{"formula": "AgCd2GaS4", "sg": "Pmn21", "xc": "HSE06", "theoretical least direct gap [eV]": 2.23, "experimental value": "optical gap = 2.15 eV (orthorhombic, 300 K)"}
{"formula": "ScB3O6", "sg": "P63/m", "xc": "HSE06", "theoretical band gap [eV]": 5.81}